Calculated properties

With LDA, we obtain for TaNb₂Hg₆In₃ (Cmmm, No. 65) an electronic density of states near the Fermi level (within about 0.4 eV) of 0.561 states/eV per atom.
With MACE-MPA-0 (machine-learned potential), we obtain for Ba₂ZnCdSn₂ (C2/m, No. 12) a Voigt–Reuss–Hill shear modulus of 19.55 GPa, a modulus of elasticity (Hill average) of 48.45 GPa, an ω_max(Γ) of the simulation cell of 153.7 cm⁻¹, a polycrystalline Poisson's ratio ν (Hill average) of 0.239, a polycrystalline longitudinal sound velocity of 3.169 km/s and a polycrystalline transverse sound velocity of 1.856 km/s.
With HSE06+BSE, we obtain for CrVO4-type gallium orthophosphate (on the lattice of AlPO4) an index of refraction n at a wavelength of 589 nm accounting for electron-hole attraction of 1.764. As measured, unstrained GaPO4 (quartz type, P3121) has a refractive index of 1.603 (at 589 nm).
Calculations on Ti4ZnInO2 (P-6m2) (-1.2% biaxial strain in the (10-10) plane) with GGA-PBEsol yield an electronic density of states near the Fermi level (within about 0.2 eV) of 0.645 states/eV per atom, an E_strain of 3.102 meV atom⁻¹ and an average of the two in-plane principal stresses (tension taken as positive) of -3.186 GPa.